Calculated properties

In2Al8As5Sb5 (space group P1), tin on the indium site (next to 3 As and 1 Sb), 1-in-4 replacement | hybrid DFT (HSE06) (remark: doubtful: the k-mesh, or the interpolation on it, may be too coarse) | computed widest gap in the density of states around EF 0.940 eV